Calculated properties

cubic ReSeTe (No. 216), (110) surface, 9.0 Å thick film by HSE06 (remark: doubtful: it includes the strain energy of another functional's geometry) => γ_surf 1.2 J/m²
trigonal GaAl5As2Sb4 (No. 156), neutral As_Sb center (site 4 of 4), 48-atom supercell, referenced to the pure elements by PET-OMat-S (machine-learned potential) => formation enthalpy -0.6 eV
tetragonal IrAl5 (No. 140), neutral Al_i center, Ir-rich case, periodic cell with 24 atoms by r2SCAN-L (remark: doubtful: it includes the strain energy of another functional's geometry) => formation enthalpy 1.8 eV
Zr3TiO8 (Cmmm) by PBEsol => ΔH_f -3.3 eV/atom
tetragonal Nb8SeS3 (No. 107) by r2SCAN+D3(BJ) => density of electronic states g(E) within roughly 0.4 eV on either side of the Fermi level 0.548 states/eV per atom, ΔH_mix relative to Nb2Se (P4/nmm) and Nb2S (P4/nmm) 3.914 meV per atom
monoclinic Mg2HfO4 (No. 12), (100) surface, 15.8 Å thick film by HSE06 => mean nearest-neighbour (NN) spacing 1.959 angstrom, separation of the film's two opposite outermost atomic planes 13.87 angstrom, min. internuclear distance 1.899 angstrom
rhombohedral Cd4ZnS4Se (No. 160), (11-20) surface, 8.2 Å thick film by LDA (remark: doubtful: it includes the strain energy of another functional's geometry) => γ_surf 0.5 J/m²
monoclinic ZrF4 (No. 14), (001) surface, 11.5 Å thick film by PBEsol => electron affinity (EA) 5.1 eV
ZrNbCo4 (F-43m), Ta substituting for Zr, 1 in 4 by r²SCAN => unit-cell parameter a 6.839 angstrom, average distance from the dopant site to its 16 nearest neighbors 2.835 angstrom, change in average atomic volume -0.860 %
tetragonal HfZrPt2AlBi (No. 82) by vdW-DF (remark: doubtful: it includes the strain energy of another functional's geometry) => ΔH_mix relative to Zr2Pt2AlBi (I-42d) and Hf2Pt2AlBi (I-42d) -0.455 meV per atom
trigonal Ru6Pt (No. 164), Ni_Pt center, Ni doping level: 12.5% by vdW-DF2 => density of electronic states g(E) within roughly 0.4 eV on either side of the Fermi level 0.935 states/eV per atom
tetragonal Y5PtS4 (No. 139) by vdW-DF-cx (remark: doubtful: it includes the strain energy of another functional's geometry) => ΔH_f -2.1 eV/atom
rhombohedral Cu2SnCl6 (No. 148), ultrathin sheet, number of layers: 1 by HSE06+D3 => theoretical energy gap 2.5 eV
monoclinic MgZn3SeTe3 (No. 8), neutral Mg_i center, 32-atom supercell, referenced to the pure elements by PET-OMat-S+D3(BJ) (machine-learned potential) => formation enthalpy 0.4 eV
r-TiAl2, Ge_Al center (next to 6 Al and 6 Ti), on 1 of 16 sublattice sites by HISS => density of electronic states g(E) within roughly 0.4 eV on either side of the Fermi level 0.324 states/eV per atom
orthorhombic perovskite ScCrO3, (001) surface, 10.0 Å thick film by r²SCAN (remark: not the ground state) => theoretical energy gap 1.7 eV